First-principles data

gaseous GaCpMe, name: (cyclopentadienyl)(methyl)gallium / ωB97M-V//ωB97X-D3(BJ) / Ga 4s weight in the hole orbital created by vertical ionization: 38 % / C 2p weight in the hole orbital created by vertical ionization: 31 % / Ga 4p weight in the hole orbital created by vertical ionization: 20 % / residual weight of the vertically ionized orbital after projecting out the occupied free-atom shells: 5 % / root-mean-square radius of the orbital emptied on vertical ionisation: 2.0 Å
gaseous Ga(NH2), name: amidogallium / ωB97M-V//ωB97X-D3(BJ) / Ga 4s weight in the hole orbital created by vertical ionization: 52 % / N 2p weight in the hole orbital created by vertical ionization: 19 % / Ga 4p weight in the hole orbital created by vertical ionization: 16 % / N 2s weight in the hole orbital created by vertical ionization: 6 % / root-mean-square radius of the orbital emptied on vertical ionisation: 1.7 Å
gaseous Ga(OSiH3), name: (siloxo)gallium / ωB97M-V//ωB97X-D3(BJ) / Ga 4s weight in the hole orbital created by vertical ionization: 61 % / O 2p weight in the hole orbital created by vertical ionization: 15 % / Ga 4p weight in the hole orbital created by vertical ionization: 13 % / Si 3p weight in the hole orbital created by vertical ionization: 4 % / root-mean-square radius of the orbital emptied on vertical ionisation: 1.7 Å
gaseous GaF, name: gallium monofluoride / ωB97M-V//ωB97X-D3(BJ) / Ga 4s weight in the hole orbital created by vertical ionization: 62 % / F 2p weight in the hole orbital created by vertical ionization: 26 % / Ga 4p weight in the hole orbital created by vertical ionization: 8 % / root-mean-square radius of the orbital emptied on vertical ionisation: 1.6 Å
gaseous Ga(OiPr)2, name: diisopropoxogallium / ωB97M-V//ωB97X-D3(BJ) / Ga 4s weight in the hole orbital created by vertical ionization: 36 % / O 2p weight in the hole orbital created by vertical ionization: 32 % / Ga 4p weight in the hole orbital created by vertical ionization: 15 % / C 2p weight in the hole orbital created by vertical ionization: 6 % / residual weight of the vertically ionized orbital after projecting out the occupied free-atom shells: 7 % / root-mean-square radius of the orbital emptied on vertical ionisation: 1.9 Å
gaseous GaMeF, name: fluoro(methyl)gallium / ωB97M-V//ωB97X-D3(BJ) / Ga 4s weight in the hole orbital created by vertical ionization: 34 % / Ga 4p weight in the hole orbital created by vertical ionization: 26 % / C 2p weight in the hole orbital created by vertical ionization: 20 % / F 2p weight in the hole orbital created by vertical ionization: 7 % / residual weight of the vertically ionized orbital after projecting out the occupied free-atom shells: 7 % / root-mean-square radius of the orbital emptied on vertical ionisation: 1.8 Å